Sn₃Te₂Se [P3m1], (123̄2) surface by r2SCAN+rVV10 => γ_surf 0.38 J/m^2